Computed values

cubic YOF (F-43m), (110) surface, ending in half a plane of YOF over YOF by DFT-r2SCAN => offset of occupied surface levels above the VB edge 0.74 eV, bulk CBM minus lowest unoccupied surface-state energy 0.96 eV, average surface stress (f_xx + f_yy)/2 (positive in tension) 1.7 N/m